| crystal | space group | system | method | remark | result |
|---|---|---|---|---|---|
| MgZnGa | P63/mmc | - | PBEsol | - | density of states within about 0.2 eV of the Fermi level 0.333 states/eV per atom |
| FeNi2Pd2Cu3 | P4mm | - | r²SCAN-L | - | density of states within about 0.2 eV of the Fermi level 0.441 states/eV per atom; spin polarisation near the Fermi level -19.11 %; largest spin moment on one atom 3.047 μB |
| Mg2NiGaO6 | R3 | ε_biax = -0.5% in the (0001) plane | vdW-DF2 | - | density of states within about 0.2 eV of the Fermi level 0.564 states/eV per atom; spin polarisation near the Fermi level -77.80 %; largest spin moment on one atom 0.196 μB |
| Ca6In2O | Fm-3m | ε_biax = -1% in the (110) plane | r²SCAN | - | density of states within about 0.2 eV of the Fermi level 0.998 states/eV per atom; energy relative to the unstrained cell 1.361 meV/atom; mean in-plane stress, positive in tension -0.801 GPa |
| BaYCo4P4 | P4/mmm | at 3 GPa | HSE06 | - | density of states within about 0.2 eV of the Fermi level 0.275 states/eV per atom; shear modulus (Hill average) 97.68 GPa; Young's modulus (Hill average) 237.5 GPa; elastic constant C11 294.7 GPa; elastic constant C12 81.29 GPa; elastic constant C13 84.29 GPa |
| RuCuP | F-43m | on the lattice of RuPtP | HSE06 | - | density of states within about 0.2 eV of the Fermi level 0.415 states/eV per atom; mean Fermi velocity 7.490 10⁵ m/s |
| Pd3CoPtNi5 | Pm | with the lattice vectors of Fe3CoPtNi5 | PBEsol | - | density of states within about 0.2 eV of the Fermi level 1.277 states/eV per atom; spin polarisation near the Fermi level -62.29 %; largest spin moment on one atom 1.873 μB |
| Ge3S2Te4 | P3m1 | (0001) in-plane biaxial strain of +1%, no out-of-plane cell relaxation | LDA | - | density of states within about 0.2 eV of the Fermi level 0.656 states/eV per atom |
| AlBSb2 | R3m | ε_biax = +0.75% in the (10-10) plane | TM | - | density of states within about 0.2 eV of the Fermi level 0.033 states/eV per atom |
| PdPt5Ge3 | Amm2 | - | LDA | - | density of states within about 0.2 eV of the Fermi level 0.206 states/eV per atom |
| PdAgSn | P4/nmm | with the lattice vectors of PdNiSn | LDA | - | density of states within about 0.2 eV of the Fermi level 0.383 states/eV per atom |
| AlB2 | P6/mmm | - | PBEsol | - | density of states within about 0.2 eV of the Fermi level 0.124 states/eV per atom |
| β-MoB | Cmcm | -1.6% uniaxial strain along [010] | MVS | doubtful: the k-mesh, or the interpolation on it, may be too coarse | density of states within about 0.2 eV of the Fermi level 0.433 states/eV per atom; mean Fermi velocity 5.897 10⁵ m/s |
| FeRh2Ga3 | P4/mmm | - | PBEsol | - | density of states within about 0.2 eV of the Fermi level 0.435 states/eV per atom; shear modulus (Hill average) 96.15 GPa; Young's modulus (Hill average) 250.5 GPa; elastic constant C11 325.0 GPa; elastic constant C12 154.0 GPa; elastic constant C13 154.6 GPa |
| YMnTiSn2 | I-4m2 | - | r²SCAN | doubtful | density of states within about 0.2 eV of the Fermi level 0.647 states/eV per atom; spin polarisation near the Fermi level -11.66 %; largest spin moment on one atom 3.706 μB |
| Ru7Al | Fm-3m | +6.75% shear strain between [110] and [001] | N12 | doubtful | density of states within about 0.2 eV of the Fermi level 1.176 states/eV per atom; energy relative to the unstrained cell 33.82 meV/atom |
| Fe6CoSi | P4/mmm | ε_biax = +1.5% in the (110) plane | PBEsol | - | density of states within about 0.2 eV of the Fermi level 0.754 states/eV per atom; spin polarisation near the Fermi level -14.51 %; largest spin moment on one atom 2.379 μB; mean in-plane stress, positive in tension 3.144 GPa |
| NbRu3 | I4/mmm | -3.6% [001] uniaxial strain | PBEsol | - | density of states within about 0.2 eV of the Fermi level 1.078 states/eV per atom; mean Fermi velocity 4.394 10⁵ m/s; energy relative to the unstrained cell 15.35 meV/atom; uniaxial stress, positive in tension -9.132 GPa |
| TaCu2 | Fd-3m | ε_biax = +0.8% in the (110) plane | OFR2 | - | density of states within about 0.2 eV of the Fermi level 1.810 states/eV per atom |
| rock-salt YS | Fm-3m | - | r²SCAN | - | density of states within about 0.2 eV of the Fermi level 0.436 states/eV per atom; mean Fermi velocity 9.145 10⁵ m/s |
| IrRu7 | Fm-3m | - | MS-B86bl | - | density of states within about 0.2 eV of the Fermi level 0.958 states/eV per atom |
| W2TiSiC4 | P3m1 | - | optB86b-vdW | - | density of states within about 0.2 eV of the Fermi level 0.481 states/eV per atom |
| Co5Mn2 | C2/m | with the lattice vectors of Co5Pd2 | BEEF-vdW | - | density of states within about 0.2 eV of the Fermi level 1.409 states/eV per atom; spin polarisation near the Fermi level -36.29 %; largest spin moment on one atom 3.092 μB |
| Nb2W3 | R-3m | - | PBEsol | - | density of states within about 0.2 eV of the Fermi level 0.498 states/eV per atom |